Computed values

## tungsten hemicarbide (space group P3̄1m, #162)
MACE-MPA-0 (machine-learned potential) results
mean atomic volume: 12.7 Å³/atom

## Mn2Ga3 (space group P-3m1)
DFT-LDA results
magnetic moment: 0.55 μB per atom